Within harmonic transition-state theory on r2SCAN+rVV10//rev-vdW-DF2, the reaction CH2CH2I* + O* → CH2ICH* + OH* on Mo(110) (remark: the same calculation in rev-vdW-DF2 missed its lab check on barriers; only an estimate, as no saddle converged; a reactant or product has no intact minimum) is found to have a log10 of the site-normalized forward rate constant in s⁻¹ at unit coverages, 200 °C of 5.9, a log10 of the site-normalized forward rate constant in s⁻¹ at unit coverages, 300 °C of 7.0 and a log10 of the site-normalized forward rate constant in s⁻¹ at unit coverages, 400 °C of 7.7.
Within harmonic transition-state theory on RPBE//rev-vdW-DF2, the reaction cyclo[CH(CH3)CH2CH2CH2CH2]* → cyclo[C(CH3)CH2CH2CH2CH2]* + H* on Ru(0001) (remark: the reactant is unbound in this method, so this means little) is found to have a log10 kf(200 °C) in s⁻¹ of 0.5, a log10 kf(300 °C) in s⁻¹ of 2.6 and a log10 kf(400 °C) in s⁻¹ of 4.0.
the C–H activation step 1,3-CHD(ad) → c-CH2CHCHCHCHCH(ad) + H(ad) on rhodium (211) (chd: 1,3-cyclohexadiene) was studied in harmonic transition-state theory on RPBE//rev-vdW-DF2, where its log10 kf(200 °C) in s⁻¹ equals 7.6, its log10 kf(300 °C) in s⁻¹ equals 8.5, its log10 kf(400 °C) in s⁻¹ equals 9.1, its log10 of the backward rate constant in site⁻¹ s⁻¹ at 300 °C and unit coverages equals 6.9 and its base-10 logarithm of the reactive sticking coefficient at 300 °C equals 0.0.